Computed values

Crystal, Case, Theory, Remark, Mean reaction energy (from 4.0 per nm² up to this coverage) [eV]
"rearranged form of bare β-Si3N4(0001), after replacing 2 N by 3 O at 5.3 places per nm²", "reaction 2 N(surface) + 3 H2O(g) → 3 O(surface) + 2 NH3(g), 1.50 nm² cell", RPBE//r2SCAN+rVV10, "not checked against measurements; a rebuilt layer, which a real surface needn't reach; its edge-sharing tetrahedra may be unusually reactive; the slab may be too thin", -3.25